Computed values

thermal ALD of Mo on Mo(110) from MoO2Br2, then chd, doses: 10 Pa for 2 s then 100 Pa for 10 s, with 5 s purges, chd: 1,3-cyclohexadiene by a mean-field microkinetic model on rev-vdW-DF2 (worse than guessing on published processes) (remark: this model missed its lab check; saturation is unsure, as dense layers rebuild the surface; no growth of Mo, with solid MoO2 favoured; that may be false, as this functional puts deposition too far uphill) -> net per-cycle Mo growth at 300 °C 0.00 atoms/nm², net per-cycle Mo growth at 400 °C 0.00 atoms/nm²